At the r²SCAN level, HfAu2 [I4/mmm] shows a spectral position of the reflectivity minimum of 630 nm and a reflectivity at the dip of 42 %.
According to r²SCAN, the Fe-Pt compound Fe3Pt [Fm-3m, no. 225] has a spectral position of the reflectivity minimum of 550 nm and a reflectivity at the dip of 57 %.
According to r²SCAN, Sc4Pd2Pt [R-3m] has a spectral position of the reflectivity minimum of 440 nm and a reflectivity at the dip of 28 %.
According to r²SCAN, the Y-Ag-Au compound Y3AgAu2 [P4/mmm, no. 123] has a spectral position of the reflectivity minimum of 440 nm and a reflectivity at the dip of 28 %.
At the r²SCAN level, HfCu4Zn5 [P4/mmm] shows a spectral position of the reflectivity minimum of 420 nm and a reflectivity at the dip of 41 %.
According to r²SCAN+rVV10, Sr2Rh3PdBi4 [P-4m2] has a spectral position of the reflectivity minimum of 390 nm and a reflectivity at the dip of 30 %.
According to r²SCAN, La2Au4GeBi [P-3m1, no. 164] has a spectral position of the reflectivity minimum of 540 nm and a reflectivity at the dip of 46 %.
According to r²SCAN, the Sr-Zn-In compound Sr2Zn7In [P-4m2, no. 115] has a spectral position of the reflectivity minimum of 650 nm and a reflectivity at the dip of 67 %.
At the r²SCAN+rVV10 level, Hf3Po2 [I4/mmm, no. 139] shows a spectral position of the reflectivity minimum of 600 nm and a reflectivity at the dip of 37 %.
According to r²SCAN, the Tc-Os compound TcOs [P-6m2, no. 187] has a spectral position of the reflectivity minimum of 670 nm and a reflectivity at the dip of 54 %.
According to r²SCAN, Ag4SO4 [I-42m] has a spectral position of the reflectivity minimum of 500 nm and a reflectivity at the dip of 13 %.
At the r²SCAN level, the zirconium palladium aluminum germanide Zr3PdAl3Ge2 [P-62m, no. 189] shows a spectral position of the reflectivity minimum of 480 nm and a reflectivity at the dip of 46 %.